Formula	Symmetry	System	Theory	Remark	Result
VWO4	Pmn2_1	(2,2) superlattice	HISS	-	maximum site-projected spin moment 1.583 Bohr magnetons
PbTlSeBr	R3m	-	r²SCAN+rVV10	-	hole conductivity effective mass (directional harmonic mean) 0.362 m₀
Ti6SnPb	Pm-3	(1,1) superlattice	r²SCAN	-	E_form -0.23 eV/atom
CaNiSnGe2	I4mm	-	r²SCAN	-	E_form -0.37 eV/atom
NaCuZrS3	Cmcm	-	GGA-PBEsol	-	E_form -1.26 eV/atom
CdCN2	R-3m	-	GGA-PBEsol	doubtful	hole conductivity effective mass (directional harmonic mean) 0.804 m₀
CuAgAlFeS4	I-4	(1,1) superlattice	LDA	not the ground state	computed VBM–CBM gap 0.00 eV
HfPdNiZn	F-43m	-	r²SCAN	-	computed VBM–CBM gap 0.00 eV
Cs5KSbAs	P-6m2	(1,1) superlattice	LDA	doubtful: it includes the strain energy of another functional's geometry	E_form -0.47 eV/atom
TaVIr2	P4/mmm	(2,2) superlattice	GGA-PBEsol	-	density of states N(E) averaged over approximately EF ± 0.4 eV 0.935 states/eV per atom
TiNbC	P3m1	(1,1) superlattice	r²SCAN	-	computed VBM–CBM gap 0.00 eV
LiMgIr4Sn4	Pmm2	1 + 1 superlattice	LDA (VWN)	-	density of states N(E) averaged over approximately EF ± 0.4 eV 0.422 states/eV per atom